First-principles data

Task: estimate the r2SCAN with semicore states result for an O atom (bonded to 2 In and 2 Zn at 2.10 to 2.37 Å) in amorphous InGaZnO4 with a low mass density of 4.75 g cm⁻³ (defect-free, melt-quenched sample 2) (remark: such values missed their lab check; a learned potential made the glass).
Answer: electric quadrupole coupling constant C_Q of the O-17 nucleus -2.04 MHz